According to r2SCAN, non-polar orthorhombic HfO$_{2}$ (space group Pbcn) co-doped with 6.25 cat.% Sc and 3.12 cat.% W (fully relaxed Hf$_{29}$Sc$_{2}$WO$_{64}$ supercell, one special quasi-random structure) (remark: not checked against measurements) has an energy difference from the polar Pca2_1 phase, E − E(Pca2_1) of 8.7 meV per formula unit.